* ordered W0.5Mo0.5Se2, sheet: MACE-MPA-0 (machine-learned potential) lowest optical phonon at the zone centre (negative if imaginary) 103.8 cm⁻¹
* ZrPd2NiGe4 in Pm: DFT-r2SCAN (remark: doubtful: it relaxed to a cell whose proportions differ from the given one's by over 8%) density of states within about 0.2 eV of the Fermi level 0.444 states/eV per atom
* ordered CuIn0.5Ga0.5O2 in P-3m1, trigonal: vdW-DF-C09 (remark: without LO-TO splitting) highest zone-center phonon frequency 723 cm⁻¹
* MnCoPtNi in Pmmm, +1.5% biaxial strain in the (001) plane: DFT-PBEsol volume 12.1 Å³ per atom
* ZrAg2BaTe4 in Cmm2, orthorhombic, +0.5% uniaxial strain along [010]: AM05 hole mass (harmonic mean over directions) 0.575 m_e
* ZrSiC2 in R3m, -0.8% uniaxial strain along [0001]: DFT-PBEsol lowest optical phonon at the zone centre (negative if imaginary) 128.9 cm⁻¹
* TiCo6SiGe5 in P6mm, hexagonal: DFT-PBEsol formation energy -0.41 eV per atom
* ordered Ta0.5Nb0.5N in Imm2, orthorhombic, -1% biaxial strain in the (100) plane: DFT-PBEsol longest distance from N to its first shell of neighbours 2.210 Å, strain normal to the (100) plane 0.627 %
* Fe2W in P63/mmc: MACE-MPA-0 (machine-learned potential) volume 12.2 Å³ per atom
* cubic ZrBaO3, +2% uniaxial strain along [111], other dimensions held: MACE-MPA-0 (machine-learned potential) energy relative to the unstrained cell 4.645 meV/atom, uniaxial stress, positive in tension 4.733 GPa
* ordered Hf0.5Zr0.5N in P-6m2, hexagonal: DFT-PBEsol density 10.66 g/cm³, mean distance to the nearest neighbour 2.261 Å, lattice constant a 3.144 Å, lattice constant c 5.416 Å, mean distance from the Zr site to its 6 nearest neighbours 2.271 Å
* WNbTaC3 in P-62m, hexagonal: RPBE (remark: doubtful: it includes the strain energy of another functional's geometry) formation energy -0.06 eV per atom